Crystal & Space group & Functional & Average volume per atom [Å³/atom] \\
\hline
MgBa$_{2}$SeO$_{6}$ & Fm-3m & DFT-PBEsol & 12 \\